| formula | symmetry | method | result |
|---|---|---|---|
| La2Sc4Si3O2 | I4/mmm | DFT-r2SCAN | mean interband ε2 from 800 to 2500 nm 17 |
| Nb10Si6B | P-31m | DFT-r2SCAN | reflectance (450 nm) 49 %; reflectance (550 nm) 52 %; reflectance (633 nm) 56 %; reflectance (650 nm) 57 % |
| CsRbHBr3 | Cmcm | r2SCAN+rVV10 | calculated least direct gap 4.47 eV |
| Ca-Ni compound Ca2Ni3 | Cmce | DFT-r2SCAN | plasma frequency 2.78 eV; rms Fermi velocity 3.29 ×10⁵ m/s; resistivity times mean free path 22.5 ×10⁻¹⁶ Ω m²; lowest plasma frequency 1.99 eV; highest plasma frequency 3.50 eV; resistivity times mean free path along best axis 15.2 ×10⁻¹⁶ Ω m² |
| Cu3Nb(PO4)4 | Pm | DFT-r2SCAN | mean Bader basin volume (Cu) 9.2 Å³; mean Bader basin volume (Nb) 9.3 Å³; mean Bader basin volume (P) 2.8 Å³; mean Bader basin volume (O) 14.5 Å³ |
| TeSeF | P-1 | r2SCAN+rVV10 | elastic constant (C11) 84.0 GPa; elastic constant (C12) 21.9 GPa; elastic constant (C13) 11.3 GPa; elastic constant (C22) 39.0 GPa; elastic constant (C23) 11.5 GPa; elastic constant (C33) 58.7 GPa |
| CaAlPaO5 (calcium aluminum protactinium oxide) | C2/c | r2SCAN shifted to the HSE06 gap | refractive index at 589 nm (at 25° from a) 1.82; refractive index at 589 nm (along b) 1.84; refractive index at 589 nm (at 48° from c) 1.86 |
| La2Co2Te | P63/mmc | DFT-r2SCAN | interband ε2 (3 eV) 14; interband ε2 (5 eV) 7.7 |
| Tl2AsCl5 | I4mm | r2SCAN+rVV10 shifted to the HSE06 gap | onset of direct absorption at 1 per μm 4.10 eV; calculated onset above band gap 0.15 eV; onset of direct absorption at 10 per μm 4.23 eV; direct absorption at 589 nm 0.00 per μm; efficiency of an ideal solar cell 0.5 μm thick by direct absorption 0.0 % |
| Y-Pt-Au-In compound Y3PtAu2In3 | P-62m | DFT-r2SCAN | shear modulus 47.5 GPa; Young's modulus 123 GPa; Poisson ratio 0.29; density 9.88 g/cm³; hydrostatic bulk modulus 99.2 GPa; universal anisotropy index 0.64 |
| NaBaCuF6 | P312 | r2SCAN shifted to the HSE06 gap | onset of direct absorption at 1 per μm 4.28 eV; calculated onset above band gap 0.01 eV; onset of direct absorption at 10 per μm 4.36 eV; direct absorption at 589 nm 0.00 per μm; efficiency of an ideal solar cell 0.5 μm thick by direct absorption 0.0 % |
| Ba-Ag-Au-In compound BaAgAu2In | I-4m2 | DFT-r2SCAN | electrons per atom (filled shells, In 5s) 1.6; band centre from the Fermi level (filled shells, In 5s) -5.26 eV; electrons per atom (filled shells, In 5p) 2.4; band centre from the Fermi level (filled shells, In 5p) -2.88 eV |
| Ba-In-Bi compound Ba3In9Bi2 | Immm | DFT-r2SCAN | states at the Fermi level 0.44 per eV per atom |
| SrMgAmRuO6 | Pc | DFT-r2SCAN | energy above hull 20 meV/atom; cohesive energy 5.45 eV/atom; density 7.63 g/cm³; formation energy with spin-orbit coupling -2.552 eV/atom |
| ZnSc6S4 (zinc scandium sulfide) | Cmcm | DFT-r2SCAN | states at the Fermi level 0.59 per eV per atom |
| C9H10N4O4 | P-1 | r2SCAN+rVV10 | mean Bader charge (C) 0.20 e; mean Bader charge (H) 0.13 e; mean Bader charge (O) -0.50 e; mean Bader charge (N) -0.27 e |